{"compound": "amorphous Ta2O5 bearing 4.7 OH groups per square nanometer", "system": "C atom (in C6H17HfN2O; bonded to 3 H and C; one of 2 alike) of the adsorbed product of the step O-Hf(NEtMe)3* + H2O → O-Hf(NEtMe)2(OH)* + HNEtMe (earlier: Hf(NEtMe)4 binds at O-H and loses NEtMe as HNEtMe), adsorbate coverage of 0.79 per nm²", "method": "PBEsol ΔSCF on r²SCAN+rVV10 geometries", "remark": "its lab check passed, but had no case like this; one small patch, and a learned potential made the glass; the surface is metastable, as it has a lower form; the product may have lower forms", "C 1s binding energy (referenced to the vacuum level of the adsorbate-free surface, calibrated to one measured line) [eV]": 289.34}
{"compound": "the gas-phase addition Nb((CH3)3CN)(N(CH3)2)3 + SiH2Cl2 → Nb(SiH2ClNC(CH3)3)(N(CH3)2)3Cl", "method": "PBE0-D3(BJ)//ωB97X-D3(BJ)", "remark": "not checked against measurements; a far lower saddle may exist", "ΔH‡ (298 K, singlet path, vs. separated reactants) [kJ/mol]": -13.7}
{"compound": "unsupported 5-cation-layer (111) slab cleaved from ferroelectric o-HfO2 (Pca21)", "system": "polar axis: c, supercell: 1×2, negative-to-positive face transfer: 1 O²⁻ per 90 Å²", "method": "r²SCAN+rVV10", "remark": "not checked against measurements", "surface charge-pair formation energy E_f with respect to the clean film (per pair, negative when favoured) [eV]": -0.912, "vacuum-level shift on going from the negatively to the positively polarised face [eV]": 0.41, "change in ionization potential relative to the bare film (from the bulk VBM, averaged over both surfaces) [eV]": 0.02}
{"compound": "bond scission CH3CH2I(a) → C2H5(a) + I(a) on Ru(0001) with an ethylbenzene adlayer of 1.3 molecules/nm²", "system": "1.59 nm² cell, PhEt: ethylbenzene", "method": "rev-vdW-DF2", "remark": "this method missed its lab check on clean surfaces' barriers; the clean surface's cell may differ in width", "transition-state energy relative to that on the clean surface, both referenced to the gas phase [eV]": 0.47}
{"compound": "gas-phase reaction Hf(N(CH3)2)3Cp + cyclo[CH2SiH2CH2SiH2] → Hf(CH2SiH2CH2SiH2(cyclo[CHCHCHCHCH]))(N(CH3)2)3", "system": "second reactant: a molecular model of a carbosilane ring of two Si; surface modeled: a low-k organosilicate", "method": "PW6B95-D3(BJ)//ωB97X-D3(BJ)", "remark": "not checked against measurements; another of the model's groups binds in the highest saddle, which may lie too low", "ΔH‡ (298 K, singlet path, vs. separated reactants) [kJ/mol]": 178.0}
{"compound": "HfZrO4", "space_group": "No. 7", "system": "(C_O + La_Zr) complex, polar orthorhombic phase, Hf and Zr in alternate (001) planes, charge 0, spin 1/2, on the O site with 1 Hf and 2 Zr at a mean 2.11 Å, about C1 symmetry, nucleus: Zr with 7 O at 2.00 to 2.45 Å and 1 C at 2.18 Å, 2.18 Å from the atom with the most spin", "method": "DD-PBE0 on HSE06 geometries", "CQ(⁹¹Zr) [MHz]": 75.5, "∫(ρ↑ − ρ↓) dV over the atom's Voronoi cell [electrons]": 0.013}
{"compound": "clean α-Al2O3(0001) surface", "system": "band of the antisymmetric deformation of CH3 bonded to Si (mixed with the umbrella of CH3 bonded to N; antisymmetric deformation of CH3 bonded to N; 5 modes per cell) at the reacting site after the step SiMe2(NMe2)2 → SiMe2(NMe2)* + NMe2*, slab model with a cell area of 1.4 nm²", "method": "DFT (PBEsol)", "remark": "not checked against measurements; other bonds also changed, which the equation doesn't show; the product may have lower forms; rough, from few k-points", "in-plane infrared intensity Ix + Iy per cell [km/mol]": 24}
{"compound": "zinc-blende GaAs", "system": "(Se_As + V_Ga) complex, lowest formation energy configuration for each q", "method": "DD-r²SCAN", "lowest diagonal component of the elastic dipole tensor in its principal axes, for charge state -1 and a Fermi level at the valence band edge (positive if it swells the crystal) [eV]": -9.3, "P2 (principal elastic dipole components ordered P1 ≤ P2 ≤ P3, positive = expansive), q = -1, EF = E_VBM [eV]": -3.7, "largest principal value of the elastic dipole tensor in charge state -1 with the Fermi level at the VBM (positive for lattice expansion) [eV]": -2.4}
{"compound": "freestanding (0001)-oriented film of wurtzite GaN (P63mc, 7 cation layers thick)", "system": "2×2 slab, 3 OH⁻ on the positive face and 3 H⁺ on the negative face, 1 In on the Ga sublattice per 35 Å² cell, in the outermost cation layer next to the H⁺-covered face", "method": "r²SCAN+rVV10", "remark": "not checked against measurements", "mean change on doping in the bond vectors of cation layer 7, counted from the polarization's positive face [Å]": 0.10}
{"compound": "a-Ga-Zn-O (cation ratio Ga:Zn = 1:2)", "system": "O atom (bonded to 2 Ga and 1 Zn; 3.40 Å from the defect) at an O vacancy (charge +2; the missing O was bonded to 1 Ga and 3 Zn; nearest metals Zn at 2.5 Å, Zn at 2.7 Å, Zn at 2.8 Å, Zn at 2.9 Å and Ga at 3.0 Å)", "method": "HSE06 on r²SCAN geometries", "remark": "such values missed their lab check; a learned potential made the glass; includes a lasting rearrangement of the glass", "C_Q(¹⁷O) [MHz]": 4.73}
{"compound": "cubic BP", "system": "Fe_B defect", "method": "r²SCAN with HSE06 band edges", "remark": "unreliable, as a larger cell changes the relaxation energy greatly; this method missed its lab check on levels", "relaxation energy for electron capture in charge state +1 [eV]": 0.24}
{"compound": "Bi monomer on bare AlN(10-10)", "method": "DFT (PBEsol)", "remark": "the same calculation in r2SCAN+rVV10 missed its lab check on barriers", "adatom migration barrier for hopping in the most favourable direction [eV]": 0.441, "Ea for hopping along the second-fastest diffusion direction [eV]": 1.474}
{"compound": "SiH3CH3 on Co/Si-terminated CoSi(100) + 3.2 Me-amd/nm² precoverage", "system": "1.56 nm² cell, Me-amd: N,N'-dimethylacetamidinate", "method": "RPBE//rev-vdW-DF2", "remark": "the same calculation in rev-vdW-DF2 missed its lab check on clean surfaces; it may split as it lands; the layer has a lower arrangement that the search missed", "energy of adsorption (negative = exothermic) [eV]": 0.82}
{"compound": "gaseous HfCl(OMe)3", "system": "name: chlorotrimethoxohafnium", "method": "binary-encounter-Bethe (BEB) theory on G0W0 levels//ωB97X-D3(BJ)", "remark": "not checked against measurements", "⟨σ_ion v⟩ for Maxwellian electrons at kT_e = 2 eV [m³/s]": 4.4e-16, "⟨σ_ion v⟩ for Maxwellian electrons at kT_e = 3 eV [m³/s]": 3.9e-15, "⟨σ_ion v⟩ for Maxwellian electrons at kT_e = 5 eV [m³/s]": 2.7e-14, "⟨σ_ion v⟩ for Maxwellian electrons at kT_e = 10 eV [m³/s]": 1.5e-13}
{"compound": "formation of CH3C(CH2)(CH3)NH2* and H* from (CH3)3CNH2* on the Mo(110) slab with Cp preadsorbed at a surface density of 2.3 nm⁻²", "system": "periodic surface cell of 1.75 square nanometres", "method": "rev-vdW-DF2", "remark": "this method missed its lab check on clean surfaces' barriers; any barrier to entering the layer is left out", "ETS relative to the gas-phase reactant [eV]": -0.33}
{"compound": "ScCp3 adsorbed on Al/Sc-terminated Al3Sc(111) precovered with 2.5 CH3CH(CH2)CH3 per nm²", "system": "periodic surface cell of 2.03 square nanometres", "method": "rev-vdW-DF2", "closest C(ads)–Sc(surf) contact [Å]": 2.50, "longest Sc-C bond length in the adsorbate [Å]": 2.59, "length of the longest C-C bond within the adsorbed species [Å]": 1.45}
{"compound": "Ta4N5", "space_group": "No. 87", "system": "Cd hopping between interstitial positions", "method": "PBEsol on r²SCAN geometries", "remark": "not checked against measurements; a lower path may be missing", "migration energy along [001] [eV]": 4.37, "upper limit on the migration energy for diffusion in all three dimensions [eV]": 5.41, "highest saddle-point energy along the Cd diffusion path relative to bulk Cd [eV]": 8.69}
{"compound": "near-interface O vacancy in Al2O3/Si(001)", "system": "0.5 Å into the amorphous Al2O3 from interface 2, the lower (001) face of Si against Al2O3, total charge +1, reaction: H in the O vacancy → the vacancy + H on a nearby anion", "method": "r²SCAN + transition-state theory with a kT/h prefactor", "remark": "one path at one site in one model; not checked against measurements", "log10 of the zero-point-energy-corrected forward reaction frequency in Hz (s⁻¹) at 125 °C": -4.9, "log10 of the zero-point-energy-corrected forward reaction frequency in Hz (s⁻¹) at 400 °C": 2.6}
{"compound": "the reaction Ni(iPr-amd)* → Ni* + iPr-amd* on Al-terminated Ni2Al3(10-11)", "system": "iPr-amd: N,N'-diisopropylacetamidinate", "method": "harmonic transition-state theory on r²SCAN+rVV10//rev-vdW-DF2", "remark": "the same calculation in rev-vdW-DF2 missed its lab check on barriers", "log10 of the forward rate coefficient in s⁻¹ at 200 °C": -0.2, "log10 of the forward rate coefficient in s⁻¹ at 300 °C": 2.1, "log10 of the forward rate coefficient in s⁻¹ at 400 °C": 3.8, "log₁₀(k_−1/s⁻¹), reverse step, per site with θ = 1 for each reacting adsorbate, T = 300 °C": 1.9}
{"compound": "gaseous AsCl2(NHtBu)", "system": "name: (tert-butylamino)dichloroarsine", "method": "binary-encounter-Bethe (BEB) theory on G0W0 levels//ωB97X-D3(BJ)", "remark": "not checked against measurements", "⟨σ_ion v⟩ for Maxwellian electrons at kT_e = 2 eV [m³/s]": 5.3e-16, "⟨σ_ion v⟩ for Maxwellian electrons at kT_e = 3 eV [m³/s]": 4.7e-15, "⟨σ_ion v⟩ for Maxwellian electrons at kT_e = 5 eV [m³/s]": 3.2e-14, "⟨σ_ion v⟩ for Maxwellian electrons at kT_e = 10 eV [m³/s]": 1.7e-13}
{"compound": "clean InSb(110)", "system": "reaction Ga(C2H5)3(g) → Ga(C2H5)2* + C2H5* (dissociative adsorption; Ga(C2H5)2 goes to the Sb atom and C2H5 to the In atom) at two bonded surface atoms (bare In and bare Sb), 1.80 nm² cell", "method": "transition-state theory on r²SCAN+rVV10", "remark": "this method missed its lab check on barriers", "log k (base 10, s⁻¹) referenced to the adsorbed state, T = 300 °C": 9.8, "log k (base 10, s⁻¹) referenced to the adsorbed state, T = 400 °C": 10.1, "log k (base 10, s⁻¹) referenced to the adsorbed state, T = 500 °C": 10.4}
{"compound": "the reaction CH3CH(CH3)NH2* → CH3CH(CH3)NH* + H* on Al/Cu-terminated η2-CuAl(001) (axes b < c < a)", "method": "rev-vdW-DF2", "TS N···H distance (bond cleavage) [Å]": 1.60, "ν_imag of the transition state (magnitude, slab frozen) [cm^-1]": 1072, "net QTAIM charge on the adsorbate in the transition state [e]": -0.93, "ΔZPE‡ (forward) [eV]": -0.23}
{"compound": "gaseous GeMe2(OMe)2", "system": "name: dimethoxydimethylgermane", "method": "binary-encounter-Bethe (BEB) theory on G0W0 levels//ωB97X-D3(BJ)", "remark": "not checked against measurements", "electron-impact total ionization cross section (TICS) at 100 eV [Å²]": 18.9, "electron-impact total ionization cross section (TICS) at 200 eV [Å²]": 15.1, "electron-impact total ionization cross section (TICS) at 500 eV [Å²]": 8.94, "electron-impact total ionization cross section (TICS) at 1000 eV [Å²]": 5.43}
{"compound": "gas-phase dissociative electron attachment e⁻ + Ti(MeCp)H3 → TiH3⁻ + MeCp", "method": "r²SCAN-D4//ωB97X-D3(BJ)", "remark": "not checked against measurements", "thermodynamic threshold (T = 0 K) [eV]": 2.81}
{"compound": "bare m-ZrO2(-111) surface", "system": "ordered monolayer of the thiol C6HF5S (R-SH → RS* + H*, R = pentafluorophenyl, H* on a surface anion)", "method": "r²SCAN+rVV10 on rev-vdW-DF2 geometries", "remark": "not checked against measurements; a small difference, which magnifies errors", "reaction energy ΔEr per molecule inserted into the monolayer (from 2.25 to 3.38 molecules/nm², negative if downhill) [eV]": -1.0}
{"compound": "tetragonal PbTiO3", "space_group": "P4mm", "system": "Ir on Ti's site, in the growth that favours it most, with chemical potentials relative to the elements of 0 eV for Ir and -7.22 eV for Ti", "method": "r²SCAN with HSE06 band edges", "remark": "not converged with the cell's size; not checked against measurements", "defect formation energy at the valence band maximum (q = +3) [eV]": -0.05}
{"compound": "gaseous InH2(NEt2)", "system": "name: (diethylamido)dihydridoindium", "method": "G0W0@ωB97X-D3(BJ)//ωB97X-D3(BJ)", "remark": "not checked against measurements", "ionisation energy of occupied level 8, counted from the highest, degenerate levels grouped [eV]": 14.0, "ionisation energy of occupied level 9, counted from the highest, degenerate levels grouped [eV]": 14.3, "ionisation energy of occupied level 10, counted from the highest, degenerate levels grouped [eV]": 15.4, "ionisation energy of occupied level 11, counted from the highest, degenerate levels grouped [eV]": 15.8, "ionisation energy of occupied level 12, counted from the highest, degenerate levels grouped [eV]": 18.8, "ionisation energy of occupied level 13, counted from the highest, degenerate levels grouped [eV]": 20.4}
{"compound": "Zn4SeS3", "space_group": "No. 215", "system": "Ta_i defect, alloy with an ordered atomic arrangement", "method": "r²SCAN with HSE06 band edges", "remark": "a lower state may be missing; spin-orbit coupling matters here, and is left out; less sure for a partly filled d or f shell; an unsure finite-size correction; the host's gap may be too narrow", "(3+/2+) charge transition level above the VBM [eV]": 0.64, "(3+/2+) charge transition level below the CBM [eV]": 2.39}
{"compound": "the transition state of the gas-phase abstraction NbH3Cp2 + NH2 → NbH2Cp2 + NH3", "system": "doublet path", "method": "ωB97X-D3(BJ)", "distance between the Nb and H atoms of the bond being broken [Å]": 1.75, "Mayer bond order of the breaking Nb–H bond": 0.78, "r(N–H) for the bond being formed [Å]": 1.97, "N–H Mayer bond order (forming bond)": 0.14}
{"compound": "a-In–Ga–Zn–O with cation ratio In:Ga:Zn = 1:1:2", "system": "In atom (with a share of the trapped electrons; neighbours O at 2.17, 2.20 and 2.36 Å; nearest metal Zn at 2.91 Å; 2.06 Å from the defect) at an O vacancy holding one H (charge -1; as H on metal; the missing O was bonded to 2 In and 2 Zn; nearest metals Zn at 1.7 Å, Zn at 2.0 Å, In at 2.1 Å, In at 2.1 Å and In at 3.1 Å)", "method": "HSE06 on r²SCAN geometries", "remark": "such values missed their lab check, which had only other elements; a learned potential made the glass; it may ionize in a larger cell; metals trap two of the electrons, and in HSE06 such forms are almost never as stable as charge +1", "¹¹⁵In NQCC (C_Q) [MHz]": -353, "asymmetry parameter η of the electric field gradient tensor": 0.46}
{"compound": "elementary step Hf(NH)F₂* → HfF₂* + NH* on HfN(100) with mixed Hf/N termination", "method": "harmonic transition-state theory on rev-vdW-DF2", "remark": "this method missed its lab check on barriers", "log10 of the forward rate coefficient in s⁻¹ at 200 °C": -8.8, "log10 of the forward rate coefficient in s⁻¹ at 300 °C": -5.0, "log10 of the forward rate coefficient in s⁻¹ at 400 °C": -2.4, "log₁₀(k_−1/s⁻¹), reverse step, per site with θ = 1 for each reacting adsorbate, T = 300 °C": 7.7}
{"compound": "Sn_6 cluster on W(110) with a 1/2 ML (2×1) O overlayer in threefold hollows", "system": "lowest-lying isomer found, unreacted with the support", "method": "DFT (PBEsol)", "remark": "the same calculation in r2SCAN+rVV10 missed its lab check; a larger cell may hold a lower, longer shape; the flat form isn't level", "fragmentation energy into adsorbed clusters of 4 and 2 atoms [eV]": 0.13}